First-principles data

MnFe3Co2 (Cmmm), (010) slab, film thickness 17.9 Å | PBEsol | mean nearest-neighbour (NN) spacing: 2.402 Å | geometric slab thickness excluding atomic radii: 15.86 Å | minimum nearest-neighbour distance: 2.343 Å
Ba3CrN3 (P63/m), (0001) slab, film thickness 5.4 Å | r²SCAN | mean nearest-neighbour (NN) spacing: 2.104 Å | geometric slab thickness excluding atomic radii: 2.815 Å | minimum nearest-neighbour distance: 1.711 Å
ScTiCo2, (110) slab, about 8 Å thick, with magnesium in place of the outermost scandium | PBEsol | mean nearest-neighbour (NN) spacing: 2.450 Å | distance between the outermost atomic planes: 6.798 Å | nearest-neighbor distance between a substituted site and the rest of the film: 2.786 Å
Pt4Sn (Imma), (001) surface, 7.3 Å film | r²SCAN | mean nearest-neighbour (NN) spacing: 2.689 Å | geometric slab thickness excluding atomic radii: 5.505 Å | minimum nearest-neighbour distance: 2.657 Å
La2AgSn2 (P4/mbm), (100) slab, film thickness 15.2 Å | r²SCAN | mean nearest-neighbour (NN) spacing: 3.063 Å | geometric slab thickness excluding atomic radii: 14.32 Å | minimum nearest-neighbour distance: 2.870 Å
Au3Ag2In (P2/m), (001) slab, film thickness 6.4 Å | r²SCAN | mean nearest-neighbour (NN) spacing: 2.856 Å | geometric slab thickness excluding atomic radii: 4.838 Å | minimum nearest-neighbour distance: 2.825 Å
Ir8Pd (I4/mmm), (100) slab, film thickness 8.1 Å | r²SCAN | mean nearest-neighbour (NN) spacing: 2.605 Å | geometric slab thickness excluding atomic radii: 6.548 Å | minimum nearest-neighbour distance: 2.564 Å
Y2Au2Bi (P4/mbm), (100) slab, film thickness 3.9 Å | r²SCAN | mean nearest-neighbour (NN) spacing: 3.007 Å | geometric slab thickness excluding atomic radii: 3.139 Å | minimum nearest-neighbour distance: 2.997 Å
CaMgGa2 (Fm-3m), (110) slab, film thickness 12.2 Å | r²SCAN | mean nearest-neighbour (NN) spacing: 2.915 Å | geometric slab thickness excluding atomic radii: 10.62 Å | minimum nearest-neighbour distance: 2.836 Å
TiRuRhZn, (110) film, about 8 Å thick, with Ni for the outermost Rh | PBEsol | mean nearest-neighbour (NN) spacing: 2.470 Å | distance between the outermost atomic planes: 6.710 Å | nearest-neighbor distance between a substituted site and the rest of the film: 2.438 Å
La4N2O, (11-20) slab, ca. 9 Å thick, in the ordered crystal's own setting, outermost La sites occupied by Gd | PBEsol | mean nearest-neighbour (NN) spacing: 2.326 Å | distance between the outermost atomic planes: 7.261 Å | nearest-neighbor distance between a substituted site and the rest of the film: 2.171 Å
ZrPdAg (I4mm), (110) slab, film thickness 12.3 Å | r²SCAN | mean nearest-neighbour (NN) spacing: 2.763 Å | geometric slab thickness excluding atomic radii: 9.942 Å | minimum nearest-neighbour distance: 2.671 Å